Calculated properties

| crystal | symmetry | functional | result |
|---|---|---|---|
| Be4Se3S | Pmn21 | DFT-HSE06 | calculated minimum direct band gap 4.37 eV; calculated density 3.88 g/cm^3; energy above the convex hull of competing phases 14 meV/atom |
| monoclinic W2Ta2Sc3RbO16 | P2/c | DFT-HSE06 | magnetic moment per atom 0.0 Bohr magnetons per atom |
| rhombohedral In13Bi2Se21 | R-3 | r2SCAN+rVV10, for its lowest face | surface energy γ 0.12 J m-2; WF 4.86 eV |
| orthorhombic IrWSi | Pnma | DFT-r2SCAN | magnetic moment per atom 0.0 Bohr magnetons per atom |